First-principles data

Cd2SnSe3S [Cm], +1.2% uniaxial strain along [001] by PET-MAD-S 1.6 (machine-learned potential) => V/N 29.2 Å3/atom
Al5InAs3P3 [P3m1], -2.25% uniaxial strain parallel to [11-20] by DFT (PBEsol) => ΔE vs. the undeformed cell 3.940 meV per atom, uniaxial stress (tension positive) -2.506 GPa